First-principles data

Compound  Symmetry  Case  Method  Result
Sc$_{6}$GeS$_{3}$  #11  -  a learned potential, on slabs that it relaxed and DFT didn't  weighted surface energy ⟨γ⟩ from the Wulff construction (slabs optimised with an ML potential, not with DFT) 1.20 J/m²; area fraction of the dominant facet family in the Wulff shape (MLIP-relaxed slabs, no DFT relaxation) 18 %; flatness of the Wulff construction from slabs optimized with a machine-learned interatomic potential and not with DFT 1.06; elongation of the equilibrium crystal shape from slabs relaxed with a machine-learned potential rather than DFT 1.02; sphericity of the equilibrium crystal shape from slabs relaxed with a machine-learning potential rather than DFT 0.93
Ag3SnSe4  I-42m  face: (0 0 1)  a learned potential, on slabs that it relaxed and DFT didn't  weighted surface energy ⟨γ⟩ from the Wulff construction (slabs optimised with an ML potential, not with DFT) 0.32 J/m²; area fraction of the dominant facet family in the Wulff shape (MLIP-relaxed slabs, no DFT relaxation) 50 %; flatness of the Wulff construction from slabs optimized with a machine-learned interatomic potential and not with DFT 1; elongation of the equilibrium crystal shape from slabs relaxed with a machine-learned potential rather than DFT 1; sphericity of the equilibrium crystal shape from slabs relaxed with a machine-learning potential rather than DFT 0.95; Wulff area fraction of {001} from slabs relaxed with a machine-learned potential and not with DFT 1.6 %
Hf$_{3}$GeO$_{8}$  #121  -  a learned potential, on slabs that it relaxed and DFT didn't  weighted surface energy ⟨γ⟩ from the Wulff construction (slabs optimised with an ML potential, not with DFT) 1.84 J/m²; area fraction of the dominant facet family in the Wulff shape (MLIP-relaxed slabs, no DFT relaxation) 38 %; flatness of the Wulff construction from slabs optimized with a machine-learned interatomic potential and not with DFT 1.11; elongation of the equilibrium crystal shape from slabs relaxed with a machine-learned potential rather than DFT 1; sphericity of the equilibrium crystal shape from slabs relaxed with a machine-learning potential rather than DFT 0.96
Zr2NbGe2  P4/mbm  -  a learned potential, on slabs that it relaxed and DFT didn't  weighted surface energy ⟨γ⟩ from the Wulff construction (slabs optimised with an ML potential, not with DFT) 2.26 J/m²; area fraction of the dominant facet family in the Wulff shape (MLIP-relaxed slabs, no DFT relaxation) 43.7 %; flatness of the Wulff construction from slabs optimized with a machine-learned interatomic potential and not with DFT 1; elongation of the equilibrium crystal shape from slabs relaxed with a machine-learned potential rather than DFT 1; sphericity of the equilibrium crystal shape from slabs relaxed with a machine-learning potential rather than DFT 0.97
Zr$_{5}$Sn$_{3}$N  #193  -  a learned potential, on slabs that it relaxed and DFT didn't  weighted surface energy ⟨γ⟩ from the Wulff construction (slabs optimised with an ML potential, not with DFT) 1.79 J/m²; area fraction of the dominant facet family in the Wulff shape (MLIP-relaxed slabs, no DFT relaxation) 39.3 %; flatness of the Wulff construction from slabs optimized with a machine-learned interatomic potential and not with DFT 1.04; elongation of the equilibrium crystal shape from slabs relaxed with a machine-learned potential rather than DFT 1; sphericity of the equilibrium crystal shape from slabs relaxed with a machine-learning potential rather than DFT 0.97
Ti$_{3}$GeN$_{2}$  #194  -  a learned potential, on slabs that it relaxed and DFT didn't  weighted surface energy ⟨γ⟩ from the Wulff construction (slabs optimised with an ML potential, not with DFT) 2.18 J/m²; area fraction of the dominant facet family in the Wulff shape (MLIP-relaxed slabs, no DFT relaxation) 34 %; flatness of the Wulff construction from slabs optimized with a machine-learned interatomic potential and not with DFT 1; elongation of the equilibrium crystal shape from slabs relaxed with a machine-learned potential rather than DFT 1.34; sphericity of the equilibrium crystal shape from slabs relaxed with a machine-learning potential rather than DFT 0.94
NiSnO$_{3}$  #148  -  a learned potential, on slabs that it relaxed and DFT didn't  weighted surface energy ⟨γ⟩ from the Wulff construction (slabs optimised with an ML potential, not with DFT) 1.52 J/m²; area fraction of the dominant facet family in the Wulff shape (MLIP-relaxed slabs, no DFT relaxation) 24 %; flatness of the Wulff construction from slabs optimized with a machine-learned interatomic potential and not with DFT 1.59; elongation of the equilibrium crystal shape from slabs relaxed with a machine-learned potential rather than DFT 1; sphericity of the equilibrium crystal shape from slabs relaxed with a machine-learning potential rather than DFT 0.93
LiCu$_{2}$O$_{2}$  #62  -  a learned potential, on slabs that it relaxed and DFT didn't  weighted surface energy ⟨γ⟩ from the Wulff construction (slabs optimised with an ML potential, not with DFT) 0.686 J/m²; area fraction of the dominant facet family in the Wulff shape (MLIP-relaxed slabs, no DFT relaxation) 53 %; flatness of the Wulff construction from slabs optimized with a machine-learned interatomic potential and not with DFT 1.79; elongation of the equilibrium crystal shape from slabs relaxed with a machine-learned potential rather than DFT 1; sphericity of the equilibrium crystal shape from slabs relaxed with a machine-learning potential rather than DFT 0.77
orthorhombic CaZrO$_{3}$  #62  -  a learned potential, on slabs that it relaxed and DFT didn't  weighted surface energy ⟨γ⟩ from the Wulff construction (slabs optimised with an ML potential, not with DFT) 1.53 J/m²; area fraction of the dominant facet family in the Wulff shape (MLIP-relaxed slabs, no DFT relaxation) 43 %; flatness of the Wulff construction from slabs optimized with a machine-learned interatomic potential and not with DFT 1.01; elongation of the equilibrium crystal shape from slabs relaxed with a machine-learned potential rather than DFT 1.04; sphericity of the equilibrium crystal shape from slabs relaxed with a machine-learning potential rather than DFT 0.94
Mg$_{3}$WN$_{4}$  #31  -  a learned potential, on slabs that it relaxed and DFT didn't  weighted surface energy ⟨γ⟩ from the Wulff construction (slabs optimised with an ML potential, not with DFT) 1.52 J/m²; area fraction of the dominant facet family in the Wulff shape (MLIP-relaxed slabs, no DFT relaxation) 46 %; flatness of the Wulff construction from slabs optimized with a machine-learned interatomic potential and not with DFT 1.229; elongation of the equilibrium crystal shape from slabs relaxed with a machine-learned potential rather than DFT 1.27; sphericity of the equilibrium crystal shape from slabs relaxed with a machine-learning potential rather than DFT 0.86
defect chalcopyrite ZnGa$_{2}$Te$_{4}$  -  -  a learned potential, on slabs that it relaxed and DFT didn't  weighted surface energy ⟨γ⟩ from the Wulff construction (slabs optimised with an ML potential, not with DFT) 0.57 J/m²; area fraction of the dominant facet family in the Wulff shape (MLIP-relaxed slabs, no DFT relaxation) 43 %; flatness of the Wulff construction from slabs optimized with a machine-learned interatomic potential and not with DFT 1; elongation of the equilibrium crystal shape from slabs relaxed with a machine-learned potential rather than DFT 1.02; sphericity of the equilibrium crystal shape from slabs relaxed with a machine-learning potential rather than DFT 0.95
CaYb$_{2}$O$_{4}$  #62  -  a learned potential, on slabs that it relaxed and DFT didn't  weighted surface energy ⟨γ⟩ from the Wulff construction (slabs optimised with an ML potential, not with DFT) 1.327 J/m²; area fraction of the dominant facet family in the Wulff shape (MLIP-relaxed slabs, no DFT relaxation) 30 %; flatness of the Wulff construction from slabs optimized with a machine-learned interatomic potential and not with DFT 1.09; elongation of the equilibrium crystal shape from slabs relaxed with a machine-learned potential rather than DFT 1.14; sphericity of the equilibrium crystal shape from slabs relaxed with a machine-learning potential rather than DFT 0.93
NiSeO$_{4}$  #63  -  a learned potential, on slabs that it relaxed and DFT didn't  weighted surface energy ⟨γ⟩ from the Wulff construction (slabs optimised with an ML potential, not with DFT) 0.77 J/m²; area fraction of the dominant facet family in the Wulff shape (MLIP-relaxed slabs, no DFT relaxation) 41 %; flatness of the Wulff construction from slabs optimized with a machine-learned interatomic potential and not with DFT 1.35; elongation of the equilibrium crystal shape from slabs relaxed with a machine-learned potential rather than DFT 1.03; sphericity of the equilibrium crystal shape from slabs relaxed with a machine-learning potential rather than DFT 0.91
Ti$_{2}$Si$_{2}$O$_{7}$  #12  -  a learned potential, on slabs that it relaxed and DFT didn't  weighted surface energy ⟨γ⟩ from the Wulff construction (slabs optimised with an ML potential, not with DFT) 1.19 J/m²; area fraction of the dominant facet family in the Wulff shape (MLIP-relaxed slabs, no DFT relaxation) 48 %; flatness of the Wulff construction from slabs optimized with a machine-learned interatomic potential and not with DFT 1.31; elongation of the equilibrium crystal shape from slabs relaxed with a machine-learned potential rather than DFT 1.19; sphericity of the equilibrium crystal shape from slabs relaxed with a machine-learning potential rather than DFT 0.89
NiCO3  R-3c  face: (1 0 0)  a learned potential, on slabs that it relaxed and DFT didn't  weighted surface energy ⟨γ⟩ from the Wulff construction (slabs optimised with an ML potential, not with DFT) 0.79 J/m²; area fraction of the dominant facet family in the Wulff shape (MLIP-relaxed slabs, no DFT relaxation) 93 %; flatness of the Wulff construction from slabs optimized with a machine-learned interatomic potential and not with DFT 1.49; elongation of the equilibrium crystal shape from slabs relaxed with a machine-learned potential rather than DFT 1; sphericity of the equilibrium crystal shape from slabs relaxed with a machine-learning potential rather than DFT 0.81; Wulff area fraction of {100} from slabs relaxed with a machine-learned potential and not with DFT 6 %
KPdGa$_{2}$Ge  #20  face: (0 1 0)  a learned potential, on slabs that it relaxed and DFT didn't  weighted surface energy ⟨γ⟩ from the Wulff construction (slabs optimised with an ML potential, not with DFT) 0.71 J/m²; area fraction of the dominant facet family in the Wulff shape (MLIP-relaxed slabs, no DFT relaxation) 18 %; flatness of the Wulff construction from slabs optimized with a machine-learned interatomic potential and not with DFT 1.097; elongation of the equilibrium crystal shape from slabs relaxed with a machine-learned potential rather than DFT 1; sphericity of the equilibrium crystal shape from slabs relaxed with a machine-learning potential rather than DFT 0.96; Wulff area fraction of {010} from slabs relaxed with a machine-learned potential and not with DFT 6 %
Co$_{8}$Pt  #139  -  a learned potential, on slabs that it relaxed and DFT didn't  weighted surface energy ⟨γ⟩ from the Wulff construction (slabs optimised with an ML potential, not with DFT) 2.54 J/m²; area fraction of the dominant facet family in the Wulff shape (MLIP-relaxed slabs, no DFT relaxation) 52 %; flatness of the Wulff construction from slabs optimized with a machine-learned interatomic potential and not with DFT 1; elongation of the equilibrium crystal shape from slabs relaxed with a machine-learned potential rather than DFT 1; sphericity of the equilibrium crystal shape from slabs relaxed with a machine-learning potential rather than DFT 0.95
InSiS$_{3}$  #162  -  a learned potential, on slabs that it relaxed and DFT didn't  weighted surface energy ⟨γ⟩ from the Wulff construction (slabs optimised with an ML potential, not with DFT) 0.29 J/m²; area fraction of the dominant facet family in the Wulff shape (MLIP-relaxed slabs, no DFT relaxation) 62 %; flatness of the Wulff construction from slabs optimized with a machine-learned interatomic potential and not with DFT 4.05; elongation of the equilibrium crystal shape from slabs relaxed with a machine-learned potential rather than DFT 1; sphericity of the equilibrium crystal shape from slabs relaxed with a machine-learning potential rather than DFT 0.694
stannite-type Cu$_{2}$CdSiTe$_{4}$  -  -  a learned potential, on slabs that it relaxed and DFT didn't  weighted surface energy ⟨γ⟩ from the Wulff construction (slabs optimised with an ML potential, not with DFT) 0.52 J/m²; area fraction of the dominant facet family in the Wulff shape (MLIP-relaxed slabs, no DFT relaxation) 33 %; flatness of the Wulff construction from slabs optimized with a machine-learned interatomic potential and not with DFT 1.36; elongation of the equilibrium crystal shape from slabs relaxed with a machine-learned potential rather than DFT 1; sphericity of the equilibrium crystal shape from slabs relaxed with a machine-learning potential rather than DFT 0.938
Zr$_{2}$O  #149  -  a learned potential, on slabs that it relaxed and DFT didn't  weighted surface energy ⟨γ⟩ from the Wulff construction (slabs optimised with an ML potential, not with DFT) 2.02 J/m²; area fraction of the dominant facet family in the Wulff shape (MLIP-relaxed slabs, no DFT relaxation) 36 %; flatness of the Wulff construction from slabs optimized with a machine-learned interatomic potential and not with DFT 1.026; elongation of the equilibrium crystal shape from slabs relaxed with a machine-learned potential rather than DFT 1; sphericity of the equilibrium crystal shape from slabs relaxed with a machine-learning potential rather than DFT 0.95
LaGaSn  #63  -  a learned potential, on slabs that it relaxed and DFT didn't  weighted surface energy ⟨γ⟩ from the Wulff construction (slabs optimised with an ML potential, not with DFT) 0.71 J/m²; area fraction of the dominant facet family in the Wulff shape (MLIP-relaxed slabs, no DFT relaxation) 22 %; flatness of the Wulff construction from slabs optimized with a machine-learned interatomic potential and not with DFT 1.076; elongation of the equilibrium crystal shape from slabs relaxed with a machine-learned potential rather than DFT 1.03; sphericity of the equilibrium crystal shape from slabs relaxed with a machine-learning potential rather than DFT 0.97
PdRh$_{2}$Te$_{6}$  #12  -  a learned potential, on slabs that it relaxed and DFT didn't  weighted surface energy ⟨γ⟩ from the Wulff construction (slabs optimised with an ML potential, not with DFT) 0.70 J/m²; area fraction of the dominant facet family in the Wulff shape (MLIP-relaxed slabs, no DFT relaxation) 40 %; flatness of the Wulff construction from slabs optimized with a machine-learned interatomic potential and not with DFT 2.064; elongation of the equilibrium crystal shape from slabs relaxed with a machine-learned potential rather than DFT 1.02; sphericity of the equilibrium crystal shape from slabs relaxed with a machine-learning potential rather than DFT 0.85
Sc$_{7}$Sb$_{2}$Te$_{2}$  #44  -  a learned potential, on slabs that it relaxed and DFT didn't  weighted surface energy ⟨γ⟩ from the Wulff construction (slabs optimised with an ML potential, not with DFT) 1.06 J/m²; area fraction of the dominant facet family in the Wulff shape (MLIP-relaxed slabs, no DFT relaxation) 22 %; flatness of the Wulff construction from slabs optimized with a machine-learned interatomic potential and not with DFT 1.089; elongation of the equilibrium crystal shape from slabs relaxed with a machine-learned potential rather than DFT 1.06; sphericity of the equilibrium crystal shape from slabs relaxed with a machine-learning potential rather than DFT 0.96
Ni2Mn3O8  C2/m  -  a learned potential, on slabs that it relaxed and DFT didn't  weighted surface energy ⟨γ⟩ from the Wulff construction (slabs optimised with an ML potential, not with DFT) 1.27 J/m²; area fraction of the dominant facet family in the Wulff shape (MLIP-relaxed slabs, no DFT relaxation) 30 %; flatness of the Wulff construction from slabs optimized with a machine-learned interatomic potential and not with DFT 1.64; elongation of the equilibrium crystal shape from slabs relaxed with a machine-learned potential rather than DFT 1.03; sphericity of the equilibrium crystal shape from slabs relaxed with a machine-learning potential rather than DFT 0.90
Zr$_{3}$Se  #86  face: (0 0 1)  a learned potential, on slabs that it relaxed and DFT didn't  weighted surface energy ⟨γ⟩ from the Wulff construction (slabs optimised with an ML potential, not with DFT) 1.75 J/m²; area fraction of the dominant facet family in the Wulff shape (MLIP-relaxed slabs, no DFT relaxation) 17 %; flatness of the Wulff construction from slabs optimized with a machine-learned interatomic potential and not with DFT 1.01; elongation of the equilibrium crystal shape from slabs relaxed with a machine-learned potential rather than DFT 1; sphericity of the equilibrium crystal shape from slabs relaxed with a machine-learning potential rather than DFT 0.98; Wulff area fraction of {001} from slabs relaxed with a machine-learned potential and not with DFT 3.7 %
AgAsTeO$_{6}$  #163  -  a learned potential, on slabs that it relaxed and DFT didn't  weighted surface energy ⟨γ⟩ from the Wulff construction (slabs optimised with an ML potential, not with DFT) 0.75 J/m²; area fraction of the dominant facet family in the Wulff shape (MLIP-relaxed slabs, no DFT relaxation) 47 %; flatness of the Wulff construction from slabs optimized with a machine-learned interatomic potential and not with DFT 1.91; elongation of the equilibrium crystal shape from slabs relaxed with a machine-learned potential rather than DFT 1; sphericity of the equilibrium crystal shape from slabs relaxed with a machine-learning potential rather than DFT 0.88
HfNbO4  I41md  -  a learned potential, on slabs that it relaxed and DFT didn't  weighted surface energy ⟨γ⟩ from the Wulff construction (slabs optimised with an ML potential, not with DFT) 1.32 J/m²; area fraction of the dominant facet family in the Wulff shape (MLIP-relaxed slabs, no DFT relaxation) 56 %; flatness of the Wulff construction from slabs optimized with a machine-learned interatomic potential and not with DFT 1; elongation of the equilibrium crystal shape from slabs relaxed with a machine-learned potential rather than DFT 1.497; sphericity of the equilibrium crystal shape from slabs relaxed with a machine-learning potential rather than DFT 0.90
LiLa$_{2}$Ge$_{3}$  #69  face: (3 1 5)  a learned potential, on slabs that it relaxed and DFT didn't  weighted surface energy ⟨γ⟩ from the Wulff construction (slabs optimised with an ML potential, not with DFT) 1.09 J/m²; area fraction of the dominant facet family in the Wulff shape (MLIP-relaxed slabs, no DFT relaxation) 33 %; flatness of the Wulff construction from slabs optimized with a machine-learned interatomic potential and not with DFT 1.002; elongation of the equilibrium crystal shape from slabs relaxed with a machine-learned potential rather than DFT 1.08; sphericity of the equilibrium crystal shape from slabs relaxed with a machine-learning potential rather than DFT 0.96; Wulff area fraction of {315} from slabs relaxed with a machine-learned potential and not with DFT 0.00 %
Sc$_{11}$Ge$_{10}$  #139  -  a learned potential, on slabs that it relaxed and DFT didn't  weighted surface energy ⟨γ⟩ from the Wulff construction (slabs optimised with an ML potential, not with DFT) 1.44 J/m²; area fraction of the dominant facet family in the Wulff shape (MLIP-relaxed slabs, no DFT relaxation) 20 %; flatness of the Wulff construction from slabs optimized with a machine-learned interatomic potential and not with DFT 1.083; elongation of the equilibrium crystal shape from slabs relaxed with a machine-learned potential rather than DFT 1; sphericity of the equilibrium crystal shape from slabs relaxed with a machine-learning potential rather than DFT 0.98
ZrB$_{12}$  #225  face: (1 0 0)  a learned potential, on slabs that it relaxed and DFT didn't  weighted surface energy ⟨γ⟩ from the Wulff construction (slabs optimised with an ML potential, not with DFT) 3.14 J/m²; area fraction of the dominant facet family in the Wulff shape (MLIP-relaxed slabs, no DFT relaxation) 43 %; flatness of the Wulff construction from slabs optimized with a machine-learned interatomic potential and not with DFT 1; elongation of the equilibrium crystal shape from slabs relaxed with a machine-learned potential rather than DFT 1; sphericity of the equilibrium crystal shape from slabs relaxed with a machine-learning potential rather than DFT 0.97; Wulff area fraction of {100} from slabs relaxed with a machine-learned potential and not with DFT 25.1 %
akermanite Ca$_{2}$MgSi$_{2}$O$_{7}$  -  -  a learned potential, on slabs that it relaxed and DFT didn't  weighted surface energy ⟨γ⟩ from the Wulff construction (slabs optimised with an ML potential, not with DFT) 1.246 J/m²; area fraction of the dominant facet family in the Wulff shape (MLIP-relaxed slabs, no DFT relaxation) 44 %; flatness of the Wulff construction from slabs optimized with a machine-learned interatomic potential and not with DFT 1.42; elongation of the equilibrium crystal shape from slabs relaxed with a machine-learned potential rather than DFT 1; sphericity of the equilibrium crystal shape from slabs relaxed with a machine-learning potential rather than DFT 0.94
Cd$_{2}$Pb$_{2}$As$_{3}$N  #5  face: (1 0 0)  a learned potential, on slabs that it relaxed and DFT didn't  weighted surface energy ⟨γ⟩ from the Wulff construction (slabs optimised with an ML potential, not with DFT) 0.53 J/m²; area fraction of the dominant facet family in the Wulff shape (MLIP-relaxed slabs, no DFT relaxation) 24 %; flatness of the Wulff construction from slabs optimized with a machine-learned interatomic potential and not with DFT 1.125; elongation of the equilibrium crystal shape from slabs relaxed with a machine-learned potential rather than DFT 1.08; sphericity of the equilibrium crystal shape from slabs relaxed with a machine-learning potential rather than DFT 0.95; Wulff area fraction of {100} from slabs relaxed with a machine-learned potential and not with DFT 17 %